- AlN(0001) slab with three F adatoms per four first-layer Al atoms, surface Al atom (bonded to 3 N, and to S of the adsorbate; 1.8 Å below the adsorbate-free surface's top heavy atom) beside intact adsorbed EtSH, at a coverage of 1.00/nm²: PBEsol ΔSCF on r2SCAN+rVV10 geometries (remark: its lab check passed, but had no case like this; the slab has an unscreened polarization field; the slab's own field lowers the top's lines by roughly 0.55 eV against the substrate's; a bond of the surface opens) core-level Al 2p3/2 binding-energy shift (relative to the substrate's own line) 0.03 eV
- clean a-Al2O3 slab, surface Al atom (bonded to 3 O, and to N of the adsorbate; 0.2 Å below the adsorbate-free surface's top heavy atom) beside intact adsorbed aniline, at a coverage of 0.90/nm²: PBEsol ΔSCF on r2SCAN+rVV10 geometries (remark: one small patch, and a learned potential made the glass) core-level Al 2p3/2 binding-energy shift (relative to the substrate's own line) -0.59 eV